DFT results

- ZnAuPdSc(110) slab (space group No. 216), 9.0 Å film: HISS+SOC computed band gap 0.00 eV
- Fe2CoPd3 (space group P4/mmm): PET-OMat-S (machine-learned potential) lowest optical phonon at the zone centre (negative if imaginary) 78.94 cm⁻¹
- MoInO4F (space group No. 12), point defect Ta_Mo, 1 in 4: TASK net spin moment of the cell 1.006 μB, largest spin moment on one atom 0.643 μB
- Hg3Cd3S2Te4 (space group No. 6), point defect Se_Te (site 2 of 4), 1 in 8: r2SCAN+D3(BJ)-ATM+SOC substitution energy -0.25 eV
- Ni5Pd2Fe(100) slab (space group No. 139), 9.1 Å film: PBEsol work function 4.99 eV
- CoNbHfSi2 (space group No. 12): BEEF-vdW volume 14.9 Å³ per atom
- Cu2AgPS4 (space group No. 31): MN12-SX computed widest gap near the Fermi level 2.596 eV, computed gap between filled and empty levels 2.596 eV
- CoNi2Cu2Al5 (space group P4mm), In substituting for Al (next to 6 Al, 4 Co and 4 Cu), 1 in 20: r2SCAN substitution energy 1.56 eV
- Y5P4S (space group No. 87): HISS density of states within about 0.2 eV of the Fermi level 0.153 states/eV per atom
- Al5Ni3Pt2(110) slab (space group No. 10), 10.9 Å film: HSE06 (remark: doubtful: it includes the strain energy of another functional's geometry) surface energy 1.90 J/m²
- SnRuLa4 (space group No. 15): HISS (remark: doubtful: the cell's symmetry or starting geometry may have kept it from a lower structure) density of states within about 0.4 eV of the Fermi level 0.740 states/eV per atom
- Zn3AuNiPtZr3 (space group No. 143), point defect Au_Zr^0, 27-atom cell, from the pure elements: LDA (remark: doubtful: it includes the strain energy of another functional's geometry) formation energy 1.82 eV
- SnTiSe2Te2 (space group No. 10), point defect Sn_Ti^0, 24-atom cell: r2SCAN+D3(BJ) mean outward shift of the defect site's first shell of neighbours 0.125 Å, largest shift of a host atom 0.176 Å
- B3 BeSe, point defect C_Se, 1 in 27: LDA largest spin moment on one atom 0.000 μB
- Hf4ZrC2N3 (space group I4mm), neutral N vacancy (site 3 of 3), 50-atom cell, from the pure elements: PET-OMat-S (machine-learned potential) formation energy 3.68 eV
- Cu4W3NbTi4 (space group No. 107): PET-OMat-S (machine-learned potential) volume 15.0 Å³ per atom